Calculated properties

amorphous phase of In-Ga-Zn-O with 1:4:1 cation stoichiometry, O atom (bonded to 2 In and 1 Zn; 3.84 Å from the defect) at an O vacancy holding one H (charge -1; as H on metal; the missing O was bonded to 2 Ga and 1 Zn; nearest metals Zn at 1.6 Å, Ga at 1.7 Å, Ga at 1.9 Å, Ga at 3.2 Å and Ga at 3.2 Å) by r²SCAN (remark: not checked against measurements; a learned potential made the glass; metals trap two of the electrons, and in HSE06 such forms are almost never as stable as charge +1; without the cell's charged background, about 0.2 eV higher per unit of positive charge; with the core hole its sign may differ) -> initial-state oxygen 1s core-electron binding energy minus its mean value in the film without defects -0.36 eV, initial-state ΔBE(O 1s) vs. the same atom without the defect 0.04 eV
anatase (titanium(IV) oxide), Cr substitutional on Ti, charge +2, spin 1, about Cs symmetry, nucleus: O with 3 Ti at 1.92 to 1.99 Å, 4.35 Å from the atom with the most spin, mean of 2 alike by r2SCAN on HSE06 geometries (remark: a lower, rearranged state exists; the ground state is unsure; in a test radical the isotropic part was over 25% off the all-electron value) -> isotropic part of the ¹⁷O hyperfine tensor -4.13 MHz, A_dip(¹⁷O) (A∥ = A_iso + 2A_dip) -3.11 MHz